crystal	symmetry	system	method	remark	work function Φ [eV]
Ta2NiAl3	P63/mmc	(10-10) slab, 13.2 Å film	GGA-PBEsol	-	4.24
MnRh2Al	Fm-3m	(110) surface, 6.3 Å film	MVS	-	4.59
Tl2HgSiTe4	I-42m	(001) slab, 10.5 Å film	DFT-LDA	-	5.05
HfTiSi	P4/nmm	(101) slab, 9.9 Å film	r2SCAN meta-GGA	-	3.15
TaPt5	C2/m	(110) surface, 14.1 Å film	mBEEF	-	5.52
YRhBi2	P4/nmm	(100) slab, 6.8 Å film	BEEF-vdW	-	4.17
TiCr2	-	(10-10)-oriented film, about 8 Å thick, with Fe for the outermost Cr	r2SCAN meta-GGA	doubtful	4.02
Mg2Sc3Ni2	Cmmm	(110) slab, 3.6 Å film	GGA-PBEsol	-	3.62